First-principles data

Compound  Symmetry  Case  Method  Remark  Result  experiment
BaPtZn2Sn  I4mm  -  GGA-PBEsol  -  product of resistivity and electron mean free path in the ab plane 16.80 10⁻¹⁶ Ω m²; ρ × λ parallel to the c axis 23.70 10⁻¹⁶ Ω m²; Poisson's ratio (Voigt–Reuss–Hill average) 0.368; aggregate compressional wave velocity VP 3.366 km/s; shear sound speed (polycrystalline) 1.540 km/s; Debye characteristic temperature from elastic data 182.8 K  -
Al3P2As  P3m1, no. 156  -  GGA-PBEsol  without LO-TO splitting  ω_max(Γ) 434 cm-1  -
BaRaPd2O6  P3m1, no. 156  -  PBEsol0  -  calculated Eg^dir 4.382 eV  -
Ga3AlP4  R3m, no. 160  -0.8% strain applied along the [0001] axis  r²SCAN  -  energy relative to the unstrained structure 0.813 meV/atom; uniaxial stress σ (positive in tension) -1.385 GPa  -
Cd2Si2P3Bi  C2, no. 5  -  r²SCAN  doubtful  mean high-frequency relative permittivity 12.26; long-wavelength refractive index n∞ averaged over polarisation directions 3.501  -
MgYIr2Ga2  P-3m1, no. 164  biaxially strained by -2% in the (0001) plane  LDA+SOC  -  density of states within about 0.2 eV of the Fermi energy 0.341 states/eV per atom  -
InAl3P3As  Pmm2, no. 25  lattice fixed to that of GaAl3P3As  HSEsol  -  calculated Eg 1.9 eV  -
GaAlN2  Pmmn  -  GGA-PBEsol  -  average volume per atom 9 Å³ per atom  -
MgZn3Se2Te2  P3m1, no. 156  under 4 GPa  r²SCAN  -  average volume per atom 25 Å³ per atom  -
CoAlSi  P21/m  at 3 GPa  HSE03  -  average volume per atom 13 Å³ per atom  -
GaAlB2P4  Amm2, no. 38  lattice fixed to that of GaAlB2As4  HSE  -  average nearest-neighbor distance ⟨dNN⟩ 2.213 Å; ⟨d⟩ from the P site to its 4 NNs 2.276 Å  -
BaAuCuZn  R3m, no. 160  -  TM  -  average volume per atom 23 Å³ per atom  -
Sc2SnO2  I4/mmm  -  HSE  -  average volume per atom 17 Å³ per atom  -
BaNbAuAs2  I-4m2, no. 119  -  GGA-PBEsol  -  average volume per atom 23 Å³ per atom  -
BaAl2S2Se2  Cccm, no. 66  -  LDA  -  harmonic average of the effective mass of holes over crystal directions 0.658 m₀  -
CuAgZnSiSe4  I-4, no. 82  -  sX-LDA  -  calculated Eg 1.6 eV  -
VO  P4/nmm, no. 129  shear strain of +0.75% between the [100] and [001] directions  GGA-PBEsol  -  density of states within about 0.2 eV of the Fermi energy 0.721 states/eV per atom; mean Fermi speed 3.555 10⁵ m/s; energy relative to the unstrained structure 0.026 meV/atom; shear stress σs 0.165 GPa  -
CaCu4In  F-43m, no. 216  +0.75% strain applied along the [001] axis  HSE  -  calculated Eg 0.0 eV  -
Hf2S  P6_3/mmc, no. 194  ε = +2.4% along [11-20], all other strain components zero  optPBE-vdW  without LO-TO splitting  ω_max(Γ) 294 cm-1  -
Hf2RhAl3  R-3m, no. 166  -  PBEsol+DMFT  -  max. long-lived d moment (PM state) 0.036 μ_B; max. instantaneous d moment 1.185 μ_B; quasiparticle mass renormalization 1.015  -
LaSeCl  F-43m, no. 216  -  DD-r2SCANH  -  calculated Eg^dir 4.732 eV  -
CaZnSi  P6_3/mmc, no. 194  -  r²SCAN  -  average volume per atom 21 Å³ per atom  -
Mo2SSe2Te  Pm, no. 6  biaxially strained by +2% in the (001) plane, cell otherwise fixed  HSE06+D3  -  calculated Eg^dir 1.750 eV; energy relative to the unstrained structure 11.03 meV/atom; average in-plane stress (σxx + σyy)/2 (tensile > 0) 4.282 GPa  -
LaCuGa2Al4  P4/mmm, no. 123  -  WC  -  density of states within about 0.2 eV of the Fermi energy 0.266 states/eV per atom  -
ZrOHI  R-3m  -  HSE06+D3(BJ)  -  calculated Eg 3.0 eV  -
CaLaPdAu  F-43m, no. 216  -  WC  -  density of states within about 0.2 eV of the Fermi energy 0.624 states/eV per atom; mean Fermi speed 5.636 10⁵ m/s  -
ZrTi3S8  R-3m  at 1.5 GPa  LDA  without LO-TO splitting  ω_max(Γ) 385 cm-1  -
wurtzite MgTe  P63mc  at 4 GPa  sX-LDA  -  calculated Eg 3.4 eV  MgTe (β, wurtzite, P63mc) at ambient pressure: band gap = 3.49 eV (direct)
Hf2TiSe3S3  P1  -  rVV10  -  polycrystalline shear modulus in the Voigt-Reuss-Hill approximation 23.94 GPa; polycrystalline Young's modulus (Hill) 59.28 GPa; maximum phonon frequency at Γ (simulation cell) 303.9 cm-1; Hf2TiSe6–Hf2TiS6 mixing energy (R-3 endmembers as reference) 1.130 meV/atom; Poisson's ratio (Voigt–Reuss–Hill average) 0.238  -
Ti2SnN  P6_3/mmc, no. 194  -  MACE-MPA-0 (machine-learned potential)  -  average volume per atom 14 Å³ per atom  -
AuZnGe  F-43m, no. 216  -  rev-vdW-DF2  -  formation energy -0.1 eV per atom  -
V2Si  I4/mcm, no. 140  lattice fixed to that of Mo2Si  SevenNet-l3i5 (machine-learned potential)  without LO-TO splitting  ω_max(Γ) 407 cm-1  -